{"compound": "Ca2PdAu3In2", "space_group": "P3m1", "system": "neutral Au vacancy (next to 3 Au, 4 Ca, 3 In and 1 Pd), 32-atom cell, from the pure elements", "method": "SevenNet-0 (machine-learned potential)", "defect formation energy [eV]": 0.83}
{"compound": "Y6P5Bi", "space_group": "C2/m, #12", "method": "DFT-r2SCAN", "calculated bandgap [eV]": 0.00}
{"compound": "NaCdAs", "space_group": "F-43m", "system": "(110) surface, 4.6 Å film", "method": "r²SCAN+rVV10", "ionization energy [eV]": 3.53}
{"compound": "MoSi2-type Ti2Pd", "space_group": "I4/mmm", "system": "Re substituting for Ti, 1 in 18", "method": "r²SCAN+SOC", "substitution energy E_sub [eV]": 1.01}
{"compound": "Pd9SrBa2", "space_group": "C2/m, #12", "system": "neutral Ba self-interstitial (Ba(i)), 36-site supercell", "method": "DFT-PBEsol", "D(E) averaged from about 0.4 eV below to about 0.4 eV above EF [states/eV per atom]": 0.576}
{"compound": "Sr2FeO3", "space_group": "Immm", "system": "(001) surface, 12.4 Å film", "method": "HISS", "remark": "doubtful", "calculated bandgap [eV]": 1.94}
{"compound": "MoPAs", "space_group": "Cmc2_1, #36", "method": "DFT-PBEsol", "volume [Å3/atom]": 15.5}
{"compound": "LiNa7O8", "space_group": "C2/m, #12", "method": "DFT-PBEsol", "remark": "doubtful", "orientationally averaged effective hole mass (harmonic average) [m₀]": 2.159}
{"compound": "rhombohedral barium titanate", "system": "Pd atom occupying a Ti lattice site (PdTi), 1 out of 9", "method": "HISS", "calculated largest eigenvalue gap in the neighborhood of the Fermi level [eV]": 4.041, "calculated E_gap (HOMO-LUMO) [eV]": 4.041, "experiment": "undoped BaTiO3 (tetragonal, P4mm): band gap 3.3 eV"}
{"compound": "SnNiLuLi", "space_group": "F-43m, #216", "system": "neutral missing Li atom (VLi), 32-atom host supercell, chemical potentials taken from the elemental phases", "method": "WC", "remark": "doubtful: it includes the strain energy of another functional's geometry", "defect formation energy [eV]": 0.31}
{"compound": "Sn4PbMgSe6", "space_group": "P2/m, #10", "system": "neutral missing Se atom (VSe) (site 4 of 4), 24-atom host supercell, chemical potentials taken from the elemental phases", "method": "WC", "remark": "doubtful: it includes the strain energy of another functional's geometry", "defect formation energy [eV]": 2.31}
{"compound": "BaPd5Ga2", "space_group": "Immm", "system": "(100) surface, 9.9 Å film", "method": "DFT-r2SCAN", "surface energy γ [J/m^2]": 1.05}
{"compound": "CuAu2Sr", "space_group": "R-3m, #166", "method": "DFT-r2SCAN", "D(E) averaged from about 0.2 eV below to about 0.2 eV above EF [states/eV per atom]": 0.255, "⟨vF⟩ [10⁵ m/s]": 8.265}
{"compound": "AlIrNbLi", "space_group": "F-43m, #216", "system": "(1 1 0) slab, thickness t = 10.8 Å", "method": "vdW-DF-C09", "calculated bandgap [eV]": 0.00}
{"compound": "PtTe2", "space_group": "C2/m", "system": "sheet, 1 layer", "method": "rVV10", "cleavage energy [J/m^2]": 0.46}
{"compound": "GaAu2Sr", "space_group": "P6_3/mmc, #194", "system": "(10-10) slab, thickness t = 11.7 Å", "method": "DFT-r2SCAN", "D(E) averaged from about 0.2 eV below to about 0.2 eV above EF [states/eV per atom]": 0.530}